## InZrNCl in P-3m1
r2SCAN meta-GGA results
total magnetic moment per atom: 0.00 μ_B/atom

## KSrBiTeO6 in P21
r2SCAN meta-GGA results
total magnetic moment per atom: 0.00 μ_B/atom

## TaNb2Ga2 in P4/mbm
r2SCAN+rVV10 results
total magnetic moment per atom: 0.00 μ_B/atom

## V3S5 in C2/m
r2SCAN meta-GGA results
remark: the magnetic order is undecided
total magnetic moment per atom: 0.01 μ_B/atom

## InSn4Sb7 in P21/m
r2SCAN+rVV10 results
total magnetic moment per atom: 0.00 μ_B/atom

## PbLaInTe3 in Imm2
r2SCAN+rVV10 results
total magnetic moment per atom: 0.00 μ_B/atom

## BaSr3Cu2O6 in Pmm2
r2SCAN meta-GGA results
total magnetic moment per atom: 0.00 μ_B/atom

## α-Zr in P63/mmc
r2SCAN meta-GGA results
total magnetic moment per atom: 0.00 μ_B/atom

## CoSbTe in Pca21
r2SCAN meta-GGA results
total magnetic moment per atom: 0.00 μ_B/atom

## Nb17V6Tc8O16 in P4/mmm
r2SCAN meta-GGA results
total magnetic moment per atom: 0.00 μ_B/atom

## Y8ZnHf7N16 in R-3m
r2SCAN meta-GGA results
total magnetic moment per atom: 0.00 μ_B/atom

## Ba2Sc2O5 in P4/mmm
r2SCAN meta-GGA results
total magnetic moment per atom: 0.00 μ_B/atom